{"formula": "B20 MnSi", "case": "(001) in-plane biaxial strain of +0.5%", "xc": "DFT (PBE)", "DOS within ~0.2 eV of E_F [states/eV per atom]": 0.614, "spin polarisation of the electronic states near the Fermi level [%]": -49.81, "highest spin moment of any atom [Bohr magnetons]": 1.019, "measured": "unstrained MnSi (cubic B20, P213): ordered moment = 0.4 μB (for Mn, helimagnetic ordered state)"}